{"formula": "Ca16La7ZnSb8O48", "sg": "P1", "xc": "r2SCANh", "calculated band gap [eV]": 1.23}
{"formula": "TlTc2O8", "sg": "P-1, #2", "xc": "r2SCAN+rVV10", "shear modulus G [GPa]": 10, "E [GPa]": 26}